Within r²SCAN, Mg4AgAu15 [P4/mmm] is found to have a real part ε1 of the complex permittivity for 633 nm light of -12 and an imaginary part of the dielectric constant at a wavelength of 633 nm of 5.7.